Computed values

According to GGA-PBEsol, AlGaN2 (space group P3m1) has a computed widest gap near the Fermi level of 2.430 eV and a computed gap between filled and empty levels of 2.430 eV.